r2SCAN with semicore states gives an In atom (bonded to 5 O at 2.07 to 2.23 Å) in a-InGaZnO₄ at a low density of 5.53 g/cm³ (defect-free, quenched sample 4) (remark: such values missed their lab check, which had only other elements; a learned potential made the glass) a ¹¹⁵In nuclear quadrupole coupling constant (C_Q) of 140 MHz.

B2GP-PLYP-D3(BJ)//ωB97X-D3(BJ) gives ion-pair dissociation of gaseous TaS into Ta⁺ and S⁻ by electron impact (remark: not checked against measurements; a ground state's spin is unsure; an atom's spin-orbit lowering may be too small) a thermodynamic threshold (T = 0 K) of 11.18 eV.

r2SCAN + a Boltzmann size-effect model gives LuNi₂Si₂ (I4/mmm) ((110) top surface, current along [1-11], single crystal with fully diffuse surfaces) (remark: not checked against measurements; its bulk resistivity comes from a calculation that missed its lab check) a resistivity at 295 K for a film thickness of 5 nm of 20.4 μΩ-cm, a resistivity at 295 K for a film thickness of 10 nm of 17.1 μΩ-cm and a resistivity at 295 K for a film thickness of 20 nm of 15.4 μΩ-cm.

HSE06 at r2SCAN's lattice gives the C_Si-O_N complex in beta-Si₃N₄ (P6₃/m) (charge -2, C1 symmetry, local vibrational mode: the 2nd highest of 2 found about its light atoms, in a phonon gap) (remark: its lab check passed, but had no case like this; may lie within the host's longitudinal optical band) a harmonic wavenumber of 764 1/cm.

ωB97M-V//ωB97X-D3(BJ) predicts that the gas-phase ligand exchange Pt(MeCp)(CH3)3 + SiH2Cl2 → Pt(MeCp)(CH3)2Cl + SiH2ClCH3 has an Eckart-barrier tunneling enhancement factor at the highest saddle point at 100 °C of 1, an Eckart-barrier tunneling enhancement factor at the highest saddle point at 200 °C of 1, an Eckart-barrier tunneling enhancement factor at the highest saddle point at 300 °C of 1 and an Eckart-barrier tunneling enhancement factor at the highest saddle point at 400 °C of 1.

HISS predicts that an O vacancy with added 2 H near the interface of orthorhombic Hf0.5Zr0.5O2(100) on amorphous SiO2 (0.3 Å into the orthorhombic Hf0.5Zr0.5O2 from interface 1) (remark: one site in one model; a metastable level in HSE06; the same calculation in HSE06 missed its lab check) has a trap energy above the o-Hf₀.₅Zr₀.₅O₂ valence band maximum, 0/-1 transition of 5.97 eV and a trap energy above the o-Hf₀.₅Zr₀.₅O₂ valence band maximum, -1/-2 transition of 5.61 eV.

r2SCAN with HSE06 band edges gives Mo on Y's site in rhombohedral YOF (R-3m) (in the growth that favours it most, with chemical potentials relative to the elements of -0.47 eV for Mo and -5.5 eV for Y) (remark: the defect may not keep this charge in a larger cell; an unsure finite-size correction; not checked against measurements) a ΔEf(q = -4) with the Fermi energy at the VBM of 26.25 eV and a ΔEf(q = -5) with the Fermi energy at the VBM of 33.02 eV.

r2SCAN+rVV10 predicts that TiN(100), starting from the clean surface, with 8.4 N per nm² each exchanged for 3 F (0.71 nm² cell) (remark: a rebuilt layer, which a real surface needn't reach) has a Q_Bader (mean, before modification) of surface Ti that ends up bonded to 1 added F of 1.78 e, a mean net atomic charge (Bader) after modification, surface Ti with 1 added F neighbors of 1.89 e, a dbb(Ti–N), mean over intact back bonds, before modification, surface Ti bonded to 1 added F of 2.110 Å and an average length of the unbroken Ti–N back bonds after surface modification, for surface Ti atoms with 1 added F attached of 2.097 Å.

r2SCAN+rVV10//rev-vdW-DF2 gives the reaction Ti(CH3NCH2)(N(CH3)2)* → Ti(N(CH3)2)* + CH3NCH2* on Si-terminated C54-TiSi2(111) (remark: the same calculation in rev-vdW-DF2 missed its lab check) a forward barrier Ea,fwd, referenced to the adsorbed reactant of 0.83 eV.

r2SCAN molecular dynamics predicts that the recoil ejection of F from the surface of slab of Si(100)-(2×1) with each dimer atom capped by one H and 1.7 caps per nm² subsequently exchanged for F (kick along the outward normal to the F atom, which has 1 F-Si bond to the surface and is outermost, 1.18 nm² cell at 0 K, one trajectory after a recoil of 6.778 eV) has a height of the F atom above its initial position at 6.78 fs of 0.53 Å, a height of the F atom above its initial position at 14.87 fs of 1.06 Å, a height of the F atom above its initial position at 23.87 fs of 1.54 Å, a height of the F atom above its initial position at 35.87 fs of 2.04 Å and a height of the F atom above its initial position at 49.37 fs of 2.51 Å.

HISS predicts that the point defect Ruᵢ in hexagonal GaN (net spin 0 μB at charge +2 and 1 μB at charge +1) (remark: one charge is never the lowest (negative U); such values missed their lab check) has a classical (Franck-Condon) emission energy for radiative electron capture at charge +2 of 0.14 eV, a Franck-Condon photoionization energy for electron release from charge +1 of 2.09 eV, a photon energy of vertical emission on hole capture at charge +1, if radiative of 1.96 eV and an E_abs for hole photoemission to the valence band from q = +2 (vertical) of 3.91 eV.

rev-vdW-DF2 predicts that atomic H adsorbed on Ru(0001) precovered with 13.8 H per nm² (1.02 nm² cell) has a sum of net atomic Bader charges over the adsorbate of -0.23 e, a ΔΦ_ads of -0.02 eV and an upper end of the adsorbate's harmonic vibrational spectrum of 1139 1/cm.

r2SCAN+rVV10 gives one Cl2 molecule in amorphous SiO2 (at one cell's bottleneck, in a ring of 9 Si and 9 O atoms, centred 2.46 Å from the nearest atom of the undisturbed glass, closest contact Cl to O 2.85 Å, at the transition state) (remark: a learned potential made the glass) a q_Bader(molecule) of 0.01 e, a molecular bond length of 1.978 Å, a displacement of the most displaced atom of the amorphous host of 0.37 Å and a glass strain energy of 0.22 eV.

PW6B95-D3(BJ)//ωB97X-D3(BJ) gives the vapor-phase oxidative addition (OA) step Pt(CH₃)₂ + H₂O → PtH(CH₃)₂(OH) (remark: the same calculation in ωB97M-V missed its lab check on transition metals' reaction enthalpies) an enthalpy of reaction at 298 K of 15.6 kJ mol⁻¹.

HSE06 on r2SCAN geometries predicts that a Zn atom (bonded to 5 O at 1.96 to 2.32 Å) in amorphous ternary oxide containing indium and zinc in a mole ratio of 1 to 2 (defect-free, quenched sample 1) (remark: such values missed their lab check; a learned potential made the glass) has a C_Q(⁶⁷Zn) of -20.4 MHz.

PBEsol on r2SCAN geometries predicts that nickel on the copper sublattice at the γus configuration for (111) slip by 1/6[112̄] in Cu (Fm3̄m) (remark: not checked against measurements) has a segregation energy at the site closest to the fault plane (negative = bound) of 0.031 eV and a segregation energy at the lowest-energy site near the fault (negative = bound) of -0.003 eV.